Simulation summary

crystal	space group	case	method	remark	result
PtAl$_2$	Fm$\bar{3}$m	Au impurity, chemical-potential range limited by precipitation of the pure elements or by vacancies forming spontaneously, without other compounds as competing phases	PBEsol on r²SCAN geometries	the same calculation in r2SCAN missed its lab check; this route is in doubt	activation energy for Al-vacancy-mediated diffusion at equilibrium under Pt-rich conditions, referenced to the most stable site 2.02 eV; activation energy for Al-vacancy-mediated diffusion at equilibrium under Al-rich conditions, referenced to the most stable site 6.05 eV
OsAl	Pm$\bar{3}$m	Ti impurity, chemical-potential range limited by precipitation of the pure elements or by vacancies forming spontaneously, without other compounds as competing phases	PBEsol on r²SCAN geometries	the same calculation in r2SCAN missed its lab check	activation energy for Al-vacancy-mediated diffusion at equilibrium under Os-rich conditions, referenced to the most stable site 6.70 eV; activation energy for Al-vacancy-mediated diffusion at equilibrium under Al-rich conditions, referenced to the most stable site 7.43 eV
NbAl$_3$	I4/mmm	Os impurity, chemical-potential range limited by precipitation of the pure elements or by vacancies forming spontaneously, without other compounds as competing phases	PBEsol on r²SCAN geometries	the same calculation in r2SCAN missed its lab check	activation energy for Al-vacancy-mediated diffusion at equilibrium under Nb-rich conditions, referenced to the most stable site 2.87 eV; activation energy for Al-vacancy-mediated diffusion at equilibrium under Al-rich conditions, referenced to the most stable site 5.36 eV
AuAl2	Fm-3m	dissolved Ti, rich limits set by the pure elements or spontaneous vacancies, ignoring other compounds	r2SCAN	this method missed its lab check	activation energy for Al-vacancy-mediated diffusion at equilibrium under Au-rich conditions, referenced to the most stable site 2.32 eV; activation energy for Al-vacancy-mediated diffusion at equilibrium under Al-rich conditions, referenced to the most stable site 3.05 eV
Ni$_2$Al$_3$	P$\bar{3}$m1	Sc impurity, chemical-potential range limited by precipitation of the pure elements or by vacancies forming spontaneously, without other compounds as competing phases	r2SCAN	this method missed its lab check; this route is in doubt	activation energy for Al-vacancy-mediated diffusion at equilibrium under Ni-rich conditions, referenced to the most stable site 2.83 eV; activation energy for Al-vacancy-mediated diffusion at equilibrium under Al-rich conditions, referenced to the most stable site 3.89 eV
RuAl	Pm$\bar{3}$m	Os impurity, chemical-potential range limited by precipitation of the pure elements or by vacancies forming spontaneously, without other compounds as competing phases	r2SCAN	this method missed its lab check; this route is in doubt	activation energy for Al-vacancy-mediated diffusion at equilibrium under Ru-rich conditions, referenced to the most stable site 6.19 eV; activation energy for Al-vacancy-mediated diffusion at equilibrium under Al-rich conditions, referenced to the most stable site 10.46 eV